DFT results

formula	space group	case	theory	remark	result	experiment
orthorhombic Ti2Sb2TeSe	Imm2	at 1.5 GPa	DFT-PBEsol	-	volume 21.1 Å³/atom	-
orthorhombic Ti3InO	Cmcm	-	MACE-MPA-0 (machine-learned potential)	-	bulk modulus 128 GPa	-
rhombohedral CdZn3Se3Te	R3m	-	evGW0@r2SCAN	-	theoretical smallest direct gap 1.910 eV	-
tetragonal CoGaGe	P4/nmm	-	MACE-MPA-0 (machine-learned potential)	-	energy of formation -0.22 eV/atom	-
tetragonal Fe5WSi4	P4/mmm	-	DFT-PBEsol	-	energy of formation -0.53 eV/atom	-
orthorhombic WMoRuIr5	Pmm2	-	DFT-PBEsol	-	volume 14.2 Å³/atom	-
PbMg4SSe4	R3m	on the lattice of PbCd4SSe4	GW (G0W0 from PBEsol)	-	theoretical smallest direct gap 2.256 eV	-
tetragonal Mg2Sc2Mn	I4/mmm	-	DFT-PBEsol	-	density 3.243 g/cm³; mean distance to the nearest neighbour 2.861 Å; lattice constant a 3.165 Å; lattice constant c 19.77 Å; mean distance from the Mn site to its 8 nearest neighbours 2.691 Å	-
orthorhombic TiNiAl4	F222	-	DFT-PBEsol	-	density of states within about 0.2 eV of the Fermi level 0.812 states/eV per atom	-
tetragonal Co2AgAl	P4/mmm	-	EAM (force field)	without LO-TO splitting	top optical phonon 301 cm-1	-
orthorhombic Zr2Co3NiSi4	C222	-	DFT (r2SCAN)	-	energy of formation -0.78 eV/atom	-
Ba2CuPd3Zn4	C222	+2% uniaxial strain along [100], other dimensions held	hybrid DFT (HSE06)	-	theoretical band gap 0.00 eV	-
α-ThSi2-type lanthanum disilicide	-	-	HSEsol	-	theoretical band gap 0.00 eV	band gap = 0 eV (tetragonal, a metal, no gap)
InB3N4	Amm2	-	GFN1-xTB (tight binding)	doubtful: it relaxed to a cell whose proportions differ from the given one's by over 8%	volume 11.9 Å³/atom	-
cubic Cd2Gd	Fd-3m	-	rSCAN	-	density of states within about 0.2 eV of the Fermi level 0.911 states/eV per atom; spin polarisation near the Fermi level 41.62 %; largest spin moment on one atom 7.003 μB	-
tetragonal vanadium disilicide (VSi2)	I4/mmm	-	hybrid DFT (HSE06)	-	density of states within about 0.2 eV of the Fermi level 0.306 states/eV per atom; mean Fermi velocity 6.629 10⁵ m/s; shear modulus (Hill average) 142.3 GPa; Young's modulus (Hill average) 343.3 GPa; elastic constant C11 274.0 GPa; elastic constant C12 188.5 GPa	VSi2 (P6222): shear modulus = 142 GPa, Young's modulus = 331 GPa
triclinic C6H2B2Cl2O4	P-1	-	HSE06+BSE	-	binding energy of the lowest direct exciton 1.620 eV; energy of the lowest bright exciton 3.062 eV; refractive index at 589 nm with excitons 1.875	-
cubic methane (CH4)	I-43m	at 1 GPa	HSE06+D3	doubtful: two programs disagree under rVV10	volume 8.0 Å³/atom	-
MoCr5AlGa	Pmm2	+2.4% biaxial strain in the (001) plane, other dimensions held	PET-MAD-S 1.6 (machine-learned potential)	-	energy relative to the unstrained cell 20.29 meV/atom; mean in-plane stress, positive in tension 10.33 GPa	-
Rh6PdPt	Cmmm	-	hybrid DFT (HSE06)	-	energy of formation 0.04 eV/atom	-
NbWMo2Se8	Imm2	-	vdW-DF-cx	doubtful: it includes the strain energy of another functional's geometry	energy of formation -0.67 eV/atom	-
triclinic Cu3AgAl3	P1	ordering with P1 symmetry, 42% of pairs unlike	hybrid DFT (HSE06)	doubtful: it includes the strain energy of another functional's geometry	energy relative to the P1 order with 50% unlike pairs 1.946 meV/atom	-
orthorhombic Cr2OSBr2	Pmmn	-	PBE0	-	theoretical band gap 2.98 eV	-
monoclinic CoCu4Al5	C2/m	-	DFT (r2SCAN)	-	lattice constant a 11.91 Å; lattice constant b 3.997 Å; lattice constant c 6.691 Å; density 5.566 g/cm³; mean distance to the nearest neighbour 2.429 Å; β of the conventional cell 122.9 °	-